According to r2SCAN ΔSCF, a C–H defect pair (C_i–H_i) in silicon-I (charge -1, atom: C with 1 H at 1.10 Å and 3 Si at 1.88 to 1.89 Å, part of the defect) (remark: such values missed their lab check; one k-point can split like atoms by about 0.3 eV) has a C 1s core-level shift with respect to C_Si in the 0 charge state of -1.47 eV, an initial-state C 1s binding-energy shift with respect to the C_Si defect with charge 0 of -1.91 eV and a final-state component of the C 1s CLS (vs. C_Si with q = 0) of 0.44 eV.
At the PBEsol ΔSCF on r2SCAN+rVV10 geometries level, a C atom (in C2H5N; bonded to 2 H and N, and to Ru of the surface) of the adsorbed product of the step NMe2* → MeN=CH2* + H* (earlier: NMe2 is adsorbed alone) on bare (0001)-oriented ruthenium surface (coverage 0.99 per nm²) (remark: not checked against measurements; the product may have lower forms) shows a core-level C 1s binding-energy shift (relative to C bonded to 3 H and N in gaseous HNMe2, after adding the adsorbate-free surface's work function) of -2.29 eV.